| crystal | space group | case | method | remark | calculated energy gap [eV] | measured |
|---|---|---|---|---|---|---|
| ordered CaNbSn<sub>0.75</sub>Ge<sub>0.25</sub> | Amm2 | - | HISS | - | 0.00 | - |
| Hf<sub>2</sub>ZnSi(100) surface | P2<sub>1</sub>/m | 9.9 Å thick film | DFT-PBEsol | - | 0.00 | - |
| CrTi<sub>2</sub>MoN<sub>4</sub>(11-20) surface | P3m1 | 4.2 Å thick film | HISS | - | 0.00 | - |
| Co5CuGa4 | P4/mmm | (110) surface, 8.0 Å film | DFT-PBEsol | - | 0.00 | - |
| BiSeBr | P6<sub>3</sub>mc | nanosheet, 4 monolayers | HSE06+D3 | doubtful: two programs disagree under rev-vdW-DF2 | 1.21 | bulk BiSeBr (Pnma): optical gap = 1.5 eV (light polarised E parallel to c) |
| MgGa<sub>5</sub>(010) surface | C2/m | 8.0 Å thick film | DFT-HSE06 | - | 0.00 | - |
| SrPd<sub>2</sub>Sb(010) surface | Pnma | 10.6 Å thick film | DFT-HSE06 | - | 0.00 | - |
| CsAgS<sub>3</sub>(010) surface | C2/c | 12.9 Å thick film | SCAN+rVV10 | - | 1.77 | - |
| Ti3MoN2 | C2/m | (100) surface, 4.2 Å film | DFT-r2SCAN | - | 0.00 | - |
| BaInTeO6 | P312 | (11-20) surface, 8.2 Å film | HISS | - | 0.00 | - |
| V<sub>2</sub>Sn<sub>3</sub>S<sub>10</sub> | C2/m | - | r2SCAN+D3(BJ) | - | 0.00 | - |
| AgInS<sub>2</sub> | C2/m | - | GW (G0W0@HSE06) | - | 2.44 | AgInS2 (tetragonal chalcopyrite, I-42d): band gap = 1.87 eV |